r²SCAN run on monoclinic Ba2GeO4 (P2_1/c), (011) slab, terminated by 2 O, with Ba beneath finished: surface relaxation Δz of the outer O atoms (relative to the slab center, outward positive) = -0.20 angstrom
r2SCAN+U run on monoclinic MgGa2V3O8 (C2/m) finished: E_form = -2.5 eV per atom
r2SCAN+rVV10 run on orthorhombic Sr6RhPd (Amm2) finished: shortest Sr–Rh bond length = 2.99 angstrom, shortest Sr–Pd bond length = 3.07 angstrom
r²SCAN run on alpha-ZrSi (Pnma), isolated Co impurity (remark: it replaces Si; with a chemical potential of -1.24 eV for the replaced atom) finished: solution enthalpy referenced to the pure solute element = 0.18 eV
r²SCAN run on monoclinic La2Cu2O5 (C2/c) finished: magnetization M = 0.0 μ_B/atom
r²SCAN run on ScAl(BO3)2 (R-3), (10-14) surface, ending in O over O and B, from the bulk band edges finished: CBM depth below vacuum = 2.9 eV
r2SCAN+rVV10 with HSE06 band edges run on 2H-MoSe2 (P63/mmc), Mo vacancy finished: 300 K emission peak width (FWHM) for capture of a CBM electron by the 0 charge state = 0.20 eV
r2SCAN with HSE06 band edges run on tetragonal AgCu2PS4 (I-42m), vacant Ag site, in the growth that favours it most finished: formation energy (charge 0, Fermi level at VBM) = 0.54 eV, formation energy (charge -1, Fermi level at VBM) = 0.64 eV
r2SCAN with HSE06 band edges run on cubic BiIrS (P2_13), vacant S site (remark: further charges may be stable) finished: (0/-) charge transition level above the VBM = 1.18 eV, (0/-) charge transition level below the CBM = 0.22 eV
r2SCAN with HSE06 band edges run on B-Ta2O5, Au atom occupying a Ta lattice site finished: unpaired electron count at charge +3 = 1, unpaired electron count at charge +2 = 0.00, unpaired electron count at charge +1 = 1, unpaired electron count at charge 0 = 0.00, unpaired electron count at charge -1 = 1, unpaired electron count at charge -2 = 0.00
r2SCAN with HSE06 band edges run on orthorhombic BaZnF4 (Cmc2_1), Zn antisite on the Ba site, in the growth that favours it most finished: ΔHf (EF = E_VBM + Eg/2) = 1.16 eV
r2SCAN+rVV10 with HSE06 band edges run on monoclinic C8H20Cl4N2Pb (P2_1/c), O atom occupying a Cl lattice site, site 4e at 0.23 0.07 0.15 (remark: further charges may be stable; By its imaginary polar vibration the perfect crystal would distort at 0 K, and these numbers are for the undistorted form) finished: (0/-) charge transition level above the VBM = 1.00 eV, (0/-) charge transition level below the CBM = 2.89 eV